HSE06//r²SCAN+rVV10 run on MgO(100) slab with 11.4 HBr per nm² adsorbed on its originally bare surface, surface unit cell of 1.41 nm² (remark: a rebuilt layer, which a real surface needn't reach) finished: ΔE_vac vs. the unmodified surface (referenced to the potential deep in the slab) = 3.22 eV
r²SCAN+rVV10 run on a rearranged form of amorphous Al2O3 with F, after adsorbing 7.2 HF per nm², 1.11 nm² cell (remark: a rebuilt layer, which a real surface needn't reach; one patch of a glass that a learned potential made) finished: ΔE_vac vs. the unmodified surface (referenced to the potential deep in the slab) = -0.75 eV
RPBE//r²SCAN+rVV10 run on Si(111) surface, reconstructed (2×2) with adatoms and rest atoms and initially bare, after adsorbing 7.8 HBr per square nanometre, surface unit cell of 1.53 nm² (remark: a rebuilt layer, which a real surface needn't reach; r2SCAN+rVV10 missed its lab check on level shifts) finished: ΔE_vac vs. the unmodified surface (referenced to the potential deep in the slab) = 0.53 eV
RPBE//r²SCAN+rVV10 run on initially clean diamond(100)-(2×1) with symmetric dimers after adsorption of 7.9 O atoms per nm², surface unit cell of 1.01 nm² (remark: a rebuilt layer, which a real surface needn't reach; r2SCAN+rVV10 missed its lab check on level shifts; r2SCAN+rVV10's magnetism here may be an artefact) finished: ΔE_vac vs. the unmodified surface (referenced to the potential deep in the slab) = 1.74 eV
r²SCAN+rVV10 run on restructured pre-fluorinated m-ZrO2(-111) carrying F, after O-to-F exchange of 3.0 O nm⁻² at 2 F per O removed, surface unit cell of 1.33 nm² (remark: a rebuilt layer, which a real surface needn't reach) finished: ΔE_vac vs. the unmodified surface (referenced to the potential deep in the slab) = -0.16 eV
RPBE//r²SCAN+rVV10 run on initially bare α-quartz SiO2(0001), closed by siloxane bridges, after replacing 0.7 O per nm² by 2 Cl each, 1.44 nm² cell (remark: a rebuilt layer, which a real surface needn't reach) finished: ΔE_vac vs. the unmodified surface (referenced to the potential deep in the slab) = 0.03 eV
r²SCAN+rVV10 run on 4H-SiC(0001), with one H on each top Si atom, after adsorbing 6.1 HCl per nm², 0.98 nm² cell (remark: a rebuilt layer, which a real surface needn't reach; on the hexagonally stacked one of this polytype's two terraces; this method missed its lab check on level shifts) finished: ΔE_vac vs. the unmodified surface (referenced to the potential deep in the slab) = 0.51 eV
r²SCAN+rVV10 run on SrO-terminated tetragonal SrTiO3 (001), bare before modification, with 7.4 O/nm² substituted by 2 Cl each, surface unit cell of 1.21 nm² (remark: a rebuilt layer, which a real surface needn't reach) finished: ΔE_vac vs. the unmodified surface (referenced to the potential deep in the slab) = 4.30 eV
r²SCAN+rVV10 run on amorphous Si2N2O with 1.7 NH2/nm², 3.4 OH/nm² and 3.4 NH/nm², after uptake of 3.4 HF/nm², surface unit cell of 1.18 nm² (remark: a rebuilt layer, which a real surface needn't reach; one patch of a glass that a learned potential made; the starting surface has a lower form) finished: ΔE_vac vs. the unmodified surface (referenced to the potential deep in the slab) = -0.20 eV